Ge(100)-(2×1), with one OH and one H on each dimer, and every OH on the same side of the row, reaction O-H* + Si2Cl6 → O-Si(SiCl3)Cl2* + HCl (first ligand exchange; SiCl3 = trichlorosilyl), 1.28 nm² cell by transition-state theory on rev-vdW-DF2//r2SCAN+rVV10 (remark: r2SCAN+rVV10 missed its lab check on barriers; a barrierless path may exist; a lower path may exist) → log10 of the rate in s⁻¹ per unoccupied site for gas-phase reactant at 1 Torr crossing the barrier at 100 °C 3.8, log10 of the rate in s⁻¹ per unoccupied site for gas-phase reactant at 1 Torr crossing the barrier at 200 °C 2.9, log10 of the rate in s⁻¹ per unoccupied site for gas-phase reactant at 1 Torr crossing the barrier at 300 °C 2.3, log10 of the rate in s⁻¹ per unoccupied site for gas-phase reactant at 1 Torr crossing the barrier at 400 °C 1.9
4H-SiC (11-20) surface with the remaining sites H-covered, reaction H(g) + CH3* → CH4(g) (abstraction by a radical) at a surface Si atom, next to an H-covered C atom, in-plane cell area 1.07 nm² by transition-state theory on r2SCAN+rVV10 (remark: this method missed its lab check on barriers) → log10 of the rate in s⁻¹ per unoccupied site for gas-phase reactant at 1 Torr crossing the barrier at 1100 °C 2.4, log10 of the rate in s⁻¹ per unoccupied site for gas-phase reactant at 1 Torr crossing the barrier at 1350 °C 2.9, log10 of the rate in s⁻¹ per unoccupied site for gas-phase reactant at 1 Torr crossing the barrier at 1600 °C 3.2
otherwise uncovered (10-10) surface of InN, reaction NH3(g) + H* → NH2* + H2(g) (exchange with a surface group; the molecule's H atom bonds to the surface group's H atom, and the rest of the molecule stays on the surface) at a surface In atom, A = 1.61 nm² per surface cell by transition-state theory on r2SCAN+rVV10 (remark: not checked against measurements; a lower path may exist) → log10 of the rate in s⁻¹ per unoccupied site for gas-phase reactant at 1 Torr crossing the barrier at 550 °C 1.9, log10 of the rate in s⁻¹ per unoccupied site for gas-phase reactant at 1 Torr crossing the barrier at 700 °C 2.2, log10[k(400 °C)/s⁻¹], starting from the adsorbed state 1.5, log10[k(550 °C)/s⁻¹], starting from the adsorbed state 3.8, log10[k(700 °C)/s⁻¹], starting from the adsorbed state 5.4
amorphous SiO2 with 4.1 F/nm², etch step (*O)SiF3 + CF3(g) → *O• + SiF3(CF3)(g) (CF3• breaking the last Si-O back bond, from the Si side; once the site has reacted with 2 HF), site with one Si atom initially bonded to three F (1.56, 1.57, 1.57 Å) and one O (1.60 Å), 1.45 nm² surface cell by transition-state theory on HSE06-D3(BJ)//r2SCAN+rVV10 (remark: this method missed its lab check on barriers; a lower path may exist; one patch of a glass that a learned potential made; one site of one small amorphous model; semilocal DFT tends to lower or remove radicals' barriers; the surface is metastable, as it has a lower form) → base-10 logarithm of the forward rate per unoccupied site in s⁻¹, from the gas at 1 Torr, 25 °C -55.5, base-10 logarithm of the forward rate per unoccupied site in s⁻¹, from the gas at 1 Torr, 250 °C -31.6, base-10 logarithm of the forward rate per unoccupied site in s⁻¹, from the gas at 1 Torr, 600 °C -18.7, log10 of the kinetic constant in s⁻¹ for the adsorbed molecule passing over the barrier at 25 °C -46.4
Si(110), with one H on each top Si atom, etch step Br2(g) → Br (held as an anion, near the surface but with no covalent bond to it) + Br (on the site's own Si and its neighbour Si), with the surface's Si-Si (the named bond) parted (the first reaction of Br2 near the Si-Si chain bond of (*Si)(*SiH)SiBr2; once the site has reacted with 1 HBr), 1.25 nm² cell by transition-state theory on rev-vdW-DF2//r2SCAN+rVV10 (remark: r2SCAN+rVV10 missed its lab check on barriers; another bond may react more easily) → log10 of the forward rate per vacant site (s⁻¹) from the gas at a reactant partial pressure of 1 Torr and 25 °C 0.8, log10 of the forward rate per vacant site (s⁻¹) from the gas at a reactant partial pressure of 1 Torr and 250 °C 1.4, log10 of the forward rate per vacant site (s⁻¹) from the gas at a reactant partial pressure of 1 Torr and 600 °C 1.8, log base 10 of the per-second reaction rate constant of the adsorbed species at 25 °C 4.5, log base 10 of the per-second reaction rate constant of the adsorbed species at 250 °C 7.9, log base 10 of the per-second reaction rate constant of the adsorbed species at 600 °C 9.7
β-Si3N4(0001) with 6.0 NH2 and 6.0 NH per nm², etch step (*N)2(*NH)Si(CF3) + HF(g) → (*N)2(*NH)SiF + CHF3(g) (HF replacing CF3), 1.50 nm² cell by transition-state theory on r2SCAN+rVV10 (remark: this method missed its lab check on barriers; a higher saddle may lie on the way; a lower path may exist) → log10 of the forward rate per vacant site (s⁻¹) from the gas at a reactant partial pressure of 1 Torr and 250 °C -14.2, log10 of the forward rate per vacant site (s⁻¹) from the gas at a reactant partial pressure of 1 Torr and 600 °C -6.8, log base 10 of the per-second reaction rate constant of the adsorbed species at 25 °C -30.6, log base 10 of the per-second reaction rate constant of the adsorbed species at 250 °C -11.3, log base 10 of the per-second reaction rate constant of the adsorbed species at 600 °C -1.0
hydrogen-passivated Si0.5Ge0.5(100)-2×1 surface with a single H bonded to every dimer atom, etch step (*Ge)(*Si)(*SiH)GeH + HF(g) → (*Si)(*SiH)GeHF + *GeH (HF breaking the Ge-Ge back bond), reacting Ge with initial Ge–H 1.54 Å, Ge–Si 2.40 and 2.46 Å and Ge–Ge 2.44 Å, 2.44 Å bond cleaved, 1.22 nm² supercell by transition-state theory on RPBE//r2SCAN+rVV10 (remark: r2SCAN+rVV10 missed its lab check on barriers; one random arrangement of the alloy) → log10 of the forward rate per vacant site (s⁻¹) from the gas at a reactant partial pressure of 1 Torr and 25 °C -25.2, log10 of the forward rate per vacant site (s⁻¹) from the gas at a reactant partial pressure of 1 Torr and 250 °C -13.0, log10 of the forward rate per vacant site (s⁻¹) from the gas at a reactant partial pressure of 1 Torr and 600 °C -6.5
clean (001) surface of InAs in the β2(2×4) structure, reaction Al(CH3)3(g) → Al(CH3)2* + CH3* (dissociative adsorption) at the two atoms of one dimer (bare As and bare As), upper dimer, 2.96 nm² supercell by transition-state theory on HSE06-D3(BJ)//r2SCAN+rVV10 (remark: r2SCAN+rVV10 missed its lab check on barriers) → log10 of the rate in s⁻¹ per unoccupied site for gas-phase reactant at 1 Torr crossing the barrier at 400 °C -2.9, log10 of the rate in s⁻¹ per unoccupied site for gas-phase reactant at 1 Torr crossing the barrier at 550 °C -2.3, log10 of the rate in s⁻¹ per unoccupied site for gas-phase reactant at 1 Torr crossing the barrier at 700 °C -1.8, log10[k(400 °C)/s⁻¹], starting from the adsorbed state 1.8, log10[k(550 °C)/s⁻¹], starting from the adsorbed state 3.8, log10[k(700 °C)/s⁻¹], starting from the adsorbed state 5.3